Simulation summary

r2SCAN meta-GGA gives In4BAs3Sb2 (R3m) (under biaxial strain of +1.5% in the (11-20) plane) an energy difference ΔE with respect to the unstrained lattice of 4.067 meV per atom and an average of the two in-plane principal stresses (tension taken as positive) of 1.641 GPa.